{"compound": "RbO3Cl", "space_group": "R3m", "method": "DFT (PBEsol)", "average electron effective mass [m0]": 1.22}
{"compound": "zinc-blende InP", "space_group": "F-43m", "lab value": "electron mass 0.077 m_e (at Γ)", "method": "DFT (PBE)", "average electron effective mass [m0]": 0.05}
{"compound": "2H-SiC", "space_group": "P63mc", "lab value": "SiC (α, wurtzite, P63mc): electron mass 0.6 m_e", "method": "RPBE", "average electron effective mass [m0]": 0.37}
{"compound": "rocksalt MgS", "system": "ε_biax = +2% in the (001) plane, all other strains zero", "method": "RPBE", "average electron effective mass [m0]": 0.36}
{"compound": "sphalerite (ZnS)", "lab value": "electron mass 0.34 m_e (cubic)", "method": "DFT (PBE)", "average electron effective mass [m0]": 0.18}
{"compound": "BaCu2Se2", "space_group": "I4/mmm", "system": "(001)-plane biaxial strain: -0.5%", "method": "r2SCAN meta-GGA", "average electron effective mass [m0]": 0.25}
{"compound": "MgZnO2", "space_group": "I41/amd", "method": "DFT (PBEsol)", "average electron effective mass [m0]": 0.27}
{"compound": "half-Heusler TiNiSi", "method": "DFT-LDA", "average electron effective mass [m0]": 0.86}
{"compound": "zinc-blende CdS", "space_group": "F-43m", "system": "-0.75% biaxial strain in the (111) plane", "lab value": "unstrained CdS (phase not stated): electron mass 0.2 m_e (isotropic)", "method": "DFT-LDA", "average electron effective mass [m0]": 0.12}
{"compound": "Sc2InAlN4", "space_group": "R3m", "method": "DFT-LDA", "average electron effective mass [m0]": 0.42}
{"compound": "ZnTe", "system": "at p = 2 GPa", "lab value": "ZnTe (cubic (Td), F-43m) at ambient pressure: electron mass 0.12 m_e (single crystal)", "method": "DFT-LDA", "average electron effective mass [m0]": 0.09}
{"compound": "zincblende ZnO", "system": "uniaxial ε_[110] = +2.4%, ε⊥ = 0", "lab value": "unstrained ZnO (wurtzite, P63mc): electron mass 0.27 m_e", "method": "r2SCAN meta-GGA", "average electron effective mass [m0]": 0.17}
{"compound": "AlB2N2P", "space_group": "I-4m2", "system": "(001)-plane biaxial strain: -2.4%", "method": "DFT (PBEsol)", "average electron effective mass [m0]": 0.32}
{"compound": "ilmenite-type MgSnO3", "method": "DFT (PBEsol)", "average electron effective mass [m0]": 0.29}
{"compound": "cubic BAs", "space_group": "F-43m", "system": "-2.4% biaxial strain in the (001) plane", "method": "PBE+D3", "average electron effective mass [m0]": 0.29}
{"compound": "Al3PAs2", "space_group": "P3m1", "system": "(10-10)-plane biaxial strain: +2%", "method": "WC", "average electron effective mass [m0]": 0.33}